HfTa5N6 (P-3m1), Zr substituting for Hf, 1 in 4; DFT-r2SCAN; unit-cell edge length a: 2.930 angstrom; lattice constant c: 17.67 angstrom; ⟨d⟩ from the doped site to its 6 NNs: 2.316 angstrom; atomic volume change ΔΩ/Ω0: 0.173 %
CdHg2Te3 (I-4m2, no. 119), (100) facet, 9.2 Å film; DFT-r2SCAN; surface energy: 0.18 J/m^2
Zr2Cr3Si (P63/mmc); DFT-r2SCAN; unit-cell edge length a: 4.964 angstrom; lattice constant c: 8.374 angstrom
MgSc2InN (P4/mmm), O substituting for N, 1 in 8; DFT-r2SCAN; average DOS within approximately ±0.4 eV of the Fermi level: 0.223 states/eV per atom